DFT (PBEsol) predicts that RhCo₂Ir₆ [Immm] has a V/N of 13 Å³/atom.
DFT (PBEsol) predicts that Na₂SiN₂ [C2/m] has a V/N of 15 Å³/atom.